We ran r²SCAN on the (110) Co<sub>3</sub>Ir<sub>2</sub> surface [I4/mmm] (film thickness 5.6 Å) (remark: doubtful) and found that its surface energy is 2.77 J/m2. When the (100) Bi<sub>2</sub>Sc<sub>2</sub>Sr<sub>2</sub>S surface [I4/mmm] (film thickness 7.3 Å) is calculated with PET-MAD-S 1.6 (machine-learned potential), the surface energy is 0.75 J/m2. We ran HSE06 on the (10-10) Pb<sub>2</sub>Ti<sub>6</sub>O surface [P-3m1] (film thickness 10.3 Å) (remark: doubtful: it includes the strain energy of another functional's geometry) and found that its surface energy is 1.38 J/m2. When the (110) CoRhNb<sub>2</sub> surface [P4/mmm] (film thickness 4.0 Å) is calculated with PET-OMat-S (machine-learned potential), the surface energy is 2.16 J/m2. We ran PET-OMat-S (machine-learned potential) on the (10-10) surface of Ti2CuAl3 [P63/mmc] (13.3 Å film) and found that its surface energy is 1.60 J/m2. We ran r²SCAN on the (110) Au<sub>2</sub>MgCa surface [P4/mmm] (film thickness 12.1 Å) and found that its surface energy is 0.75 J/m2. When the (11-20) Zn<sub>3</sub>S<sub>2</sub>Se surface [P3m1] (film thickness 3.9 Å) is calculated with PBEsol, the surface energy is 0.38 J/m2. When the (100) ordered PbSe<sub>0.5</sub>Te<sub>0.5</sub> surface [Pmn2<sub>1</sub>] (film thickness 6.8 Å) is calculated with WC (remark: doubtful: it includes the strain energy of another functional's geometry), the surface energy is 0.45 J/m2.